Computed values

At the r2SCAN+rVV10 level, a single Fe atom adsorbed on a suspended 2H-MoTe₂ monolayer (remark: the same atoms are lower as another defect; such values missed their lab check) shows an E(+1/0) - E_VBM of 0.51 eV, an E_CBM - E(+1/0) of 0.67 eV, a vacuum-aligned ε(+1/0) of -4.57 eV, an E(0/-1) - E_VBM of 1.39 eV, an E_CBM - E(0/-1) of -0.21 eV and a vacuum-aligned ε(0/-1) of -3.69 eV. At the r²SCAN level, the Si_C–Oᵢ complex in 4H-SiC (on the quasi-cubic site of C, net spin 1 μB at charge +1 and 0 μB at charge 0) (remark: one charge is never the lowest (negative U); this method missed its lab check) shows an E(+1/0) - E_VBM of 0.76 eV and an E_CBM - E(+1/0) of 1.85 eV. According to r2SCAN with HSE06 band edges, Fe on In's site in InAl3As4 [P-43m] (an ordered alloy) (remark: less sure for a partly filled d or f shell; this method missed its lab check) has an E(0/-1) - E_VBM of 1.11 eV and an E_CBM - E(0/-1) of 1.04 eV. According to HISS, Ir on C's site in C [Fd-3m] (net spin 0 μB at charge +1 and 1 μB at charge 0) (remark: this method missed its lab check) has an E(+1/0) - E_VBM of 3.46 eV and an E_CBM - E(+1/0) of 2.56 eV. At the r2SCAN with HSE06 band edges level, the point defect Ce_B in Al₇BN₈ [Cm, No. 8] (an ordered alloy) (remark: not converged with the cell's size; less sure for a partly filled d or f shell; a charge may not be stable; the carriers may be the host's own; the host's gap may be too narrow; not checked against measurements) shows an E(0/-2) - E_VBM of 4.88 eV and an E_CBM - E(0/-2) of 0.21 eV. According to DD-r2SCAN, C on Al's site next to Mg on Al's site in α-Al2O3 [R-3c] (in its lowest form at each charge) (remark: its two charges lie on unlike sites or axes; not checked against measurements) has an E(+1/0) - E_VBM of 2.05 eV, a pressure coefficient of the (+1/0) transition level relative to the valence band maximum of -8 meV/GPa and a pressure coefficient of the depth of the (+1/0) charge transition level below the conduction band edge of 59 meV/GPa. At the HISS level, the point defect Os_Mg in periclase (MgO) (net spin 1 μB at charge +1 and 0 μB at charge 0) (remark: this method missed its lab check) shows an E(+1/0) - E_VBM of 4.21 eV and an E_CBM - E(+1/0) of 3.60 eV. According to r²SCAN, Re on Al's site in wurtzite AlN [P63mc] (net spin 5 μB at charge -1 and 4 μB at charge -2, in a metastable form at charge -2) (remark: this method missed its lab check) has an E(-1/-2) - E_VBM of 4.50 eV and an E_CBM - E(-1/-2) of 0.41 eV. According to HSE06 + a hydrogenic model with r2SCAN's band mass, the point defect Si_Bi in Aurivillius-phase SrBi₂Ta₂O₉ [Cmc2₁, No. 36] (remark: the host's gap is unsure; not checked against measurements) has an E(+1/0) - E_VBM of 3.76 eV and an E_CBM - E(+1/0) of 0.00 eV. At the r2SCAN+rVV10 with HSE06 band edges level, the point defect Ni_Al in Al₄Sb₃As [P4̄3m, No. 215] (an ordered alloy) (remark: spin-orbit coupling matters here, and is left out; less sure for a partly filled d or f shell; this method missed its lab check) shows an E(0/-1) - E_VBM of 0.36 eV and an E_CBM - E(0/-1) of 1.06 eV. According to HISS, the point defect C_Si in β-Si₃N₄ [P6₃/m, No. 176] (net spin 1 μB at charge -1 and 0 μB at charge -2) (remark: one charge is never the lowest (negative U); this method missed its lab check) has an E(-1/-2) - E_VBM of 4.83 eV and an E_CBM - E(-1/-2) of 1.79 eV. At the r²SCAN level, Co on Hf's site in HfSiO4 [I41/amd] (net spin 3 μB at charge -2 and 2 μB at charge -3) (remark: the host itself traps this carrier about as well; this method missed its lab check) shows an E(-2/-3) - E_VBM of 5.97 eV and an E_CBM - E(-2/-3) of 0.03 eV. At the r2SCAN+rVV10 with HSE06 band edges level, the point defect Ge_Se in rhombohedral Bi₂Se₃ [R3̄m, No. 166] (on the 6c site with 3 Bi neighbours at a mean 2.85 Å) (remark: spin-orbit coupling matters here, and is left out; a charge may not be stable; this method missed its lab check) shows an E(0/-1) - E_VBM of 0.57 eV, an E_CBM - E(0/-1) of 0.24 eV, an E(-1/-2) - E_VBM of 0.67 eV and an E_CBM - E(-1/-2) of 0.14 eV. At the r²SCAN level, the Ca_Zr–v_O complex in monoclinic ZrO₂ (in its lowest form at each charge) (remark: its two charges lie on unlike sites or axes; not checked against measurements) shows an E(0/-1) - E_VBM of 3.43 eV, a pressure coefficient of the (0/-1) transition level relative to the valence band maximum of 9 meV/GPa and a pressure coefficient of the depth of the (0/-1) charge transition level below the conduction band edge of -8 meV/GPa. According to r²SCAN, the v_As–Hᵢ complex in cubic GaAs (net spin 1 μB at charge +1 and 0 μB at charge 0) (remark: one charge is never the lowest (negative U); this method missed its lab check) has an E(+1/0) - E_VBM of 0.12 eV and an E_CBM - E(+1/0) of 0.84 eV. At the DD-RSH-CAM + a hydrogenic model with r2SCAN's band mass level, the point defect Te_P in zinc-blende BP (remark: this method missed its lab check) shows an E(+1/0) - E_VBM of 1.90 eV and an E_CBM - E(+1/0) of 0.06 eV. According to HSE, CH-substituted 1T-ZrS₂ single layer, CH on the S sublattice, free-standing (remark: one charge is never the lowest in HSE06 (negative U); such values missed their lab check) has an E(+1/0) - E_VBM of 1.46 eV, an E_CBM - E(+1/0) of 0.59 eV, a vacuum-aligned ε(+1/0) of -5.65 eV, an E(0/-1) - E_VBM of 0.47 eV, an E_CBM - E(0/-1) of 1.58 eV and a vacuum-aligned ε(0/-1) of -6.63 eV. According to HSE06 + a hydrogenic model with r2SCAN's band mass, the point defect Liᵢ in Ga₃AlP₄ [P4̄3m, No. 215] (an ordered alloy) (remark: a lower state may be missing; this method missed its lab check) has an E(+1/0) - E_VBM of 2.25 eV and an E_CBM - E(+1/0) of 0.04 eV. According to HSE, h-BN (monolayer, freestanding) with Si_B and an adjacent H adatom (remark: the carrier is lower when delocalised; such values missed their lab check) has an E(+1/0) - E_VBM of -1.18 eV and a vacuum-aligned ε(+1/0) of -7.75 eV. According to dielectric-dependent range-separated hybrid r2SCAN, Ni_W–V_Se complex in free-standing monolayer 2H-WSe₂ (remark: such values missed their lab check) has an E(-1/-2) - E_VBM of 2.64 eV, an E_CBM - E(-1/-2) of -0.06 eV and a vacuum-aligned ε(-1/-2) of -3.13 eV. At the r2SCAN with HSE06 band edges level, Re on Si's site in ZrSiO4 [I41/amd] (remark: spin-orbit coupling matters here, and is left out; less sure for a partly filled d or f shell; an unsure finite-size correction; the carriers may be the host's own; a charge may not be stable; the host's gap may be too narrow) shows an E(-3/-5) - E_VBM of 5.83 eV and an E_CBM - E(-3/-5) of 0.62 eV. According to HSE, the point defect Wᵢ in monoclinic HfO₂ [P2₁/c, No. 14] (net spin 0 μB at charge +6 and 1 μB at charge +5) (remark: an unsure charge correction) has an E(+6/+5) - E_VBM of 0.96 eV and an E_CBM - E(+6/+5) of 4.76 eV. According to DD-r2SCAN, the point defect Se_O in B4 ZnO (net spin 0 μB at charge +2 and 1 μB at charge +1) has an E(+2/+1) - E_VBM of 0.58 eV and an E_CBM - E(+2/+1) of 2.77 eV. At the DD-r2SCAN level, the Sc_Ga–Nᵢ complex in wurtzite GaN [P6₃mc, No. 186] (in its lowest form at each charge) (remark: not checked against measurements) shows an E(0/-1) - E_VBM of 2.67 eV, a pressure coefficient of the (0/-1) transition level relative to the valence band maximum of 4 meV/GPa and a pressure coefficient of the depth of the (0/-1) charge transition level below the conduction band edge of 33 meV/GPa. At the DD-RSH-CAM level, the point defect Bi_Ga in GaAl₃P₄ [P4̄3m, No. 215] (an ordered alloy) (remark: spin-orbit coupling matters here, and is left out) shows an E(+2/+1) - E_VBM of 0.81 eV, an E_CBM - E(+2/+1) of 1.65 eV, an E(+1/0) - E_VBM of 1.34 eV and an E_CBM - E(+1/0) of 1.12 eV. According to r²SCAN, the Ca_Ga–v_Ga complex in beta-Ga₂O₃ (on the Ga site with 4 O neighbours at a mean 1.84 Å and the Ga site with 4 O neighbours at a mean 1.84 Å, net spin 4 μB at charge +2 and 3 μB at charge +1, in a metastable form at charge +1) (remark: it has rearranged away from the named sites; one charge is never the lowest (negative U); the same atoms are lower as another defect; the spin is unsure; one charge would lose its carrier to a band; this method missed its lab check) has an E(+2/+1) - E_VBM of -0.06 eV and an E_CBM - E(+2/+1) of 3.08 eV. At the HSE level, the F_O–Sn_Si complex in low quartz (SiO₂) (in its lowest form at each charge) (remark: not checked against measurements) shows an E(+1/0) - E_VBM of 3.66 eV, a pressure coefficient of the (+1/0) transition level relative to the valence band maximum of 174 meV/GPa and a pressure coefficient of the depth of the (+1/0) charge transition level below the conduction band edge of -69 meV/GPa. At the r²SCAN level, a substitutional Re impurity at the Sn site in rutile SnO₂ [P4₂/mnm, no. 136] (charge-state-specific ground-state geometry) (remark: one charge would lose its carrier to a band; not checked against measurements) shows an E(+1/0) - E_VBM of 1.85 eV, a pressure coefficient of the (+1/0) transition level relative to the valence band maximum of 14 meV/GPa and a pressure coefficient of the depth of the (+1/0) charge transition level below the conduction band edge of 40 meV/GPa. According to HSE, Ir on Cd's site in Mg3CdTe4 [P-43m] (an ordered alloy) (remark: spin-orbit coupling matters here, and is left out; less sure for a partly filled d or f shell; the host's gap may be too narrow) has an E(+1/0) - E_VBM of 0.65 eV, an E_CBM - E(+1/0) of 2.10 eV, an E(0/-1) - E_VBM of 2.05 eV and an E_CBM - E(0/-1) of 0.70 eV. According to HSE, the Ca_La–N_O complex in rhombohedral LaAlO₃ [R3̄c, No. 167] (in its lowest form at each charge) (remark: not checked against measurements) has an E(+3/+2) - E_VBM of 1.36 eV. At the HSE level, intralayer interstitial Al in free-standing monolayer WS₂ (2H phase) (remark: the same atoms are lower as another defect; such values missed their lab check) shows an E(0/-1) - E_VBM of 1.62 eV, an E_CBM - E(0/-1) of 0.74 eV and a vacuum-aligned ε(0/-1) of -4.49 eV. According to r2SCAN with HSE06 band edges, the point defect Fe_Li in ferroelectric LiTaO₃ [R3c, No. 161] (remark: less sure for a partly filled d or f shell; the host's gap is unsure; this method missed its lab check) has an E(+4/+2) - E_VBM of 1.36 eV, an E_CBM - E(+4/+2) of 4.08 eV, an E(+2/+1) - E_VBM of 3.31 eV, an E_CBM - E(+2/+1) of 2.13 eV, an E(+1/0) - E_VBM of 4.62 eV and an E_CBM - E(+1/0) of 0.82 eV.